Simulation summary

* Al1 B4 Mg1 in P6/mmm, In incorporated on the Mg sublattice (In_Mg), substitution level 1/4: HSE06 density of states within about 0.4 eV of the Fermi level 0.074 states/eV per atom
* Au1 La1 S2 in Pmma, neutral S self-interstitial (S_i), vs. pure elements, 32 atoms/cell: HSE06 (remark: doubtful: it includes the strain energy of another functional's geometry) defect formation energy 0.7 eV
* inverse spinel Co2TiO4 in Imma, Ta incorporated on the Ti sublattice (Ta_Ti), substitution level 1/4: r2SCAN+rVV10 (remark: not the ground state) net spin moment of the cell 23 μB, largest spin moment on one atom 2.597 μB
* In2 Rb2 S3 Se1 in Pm: r²SCAN volume 26 Å³ per atom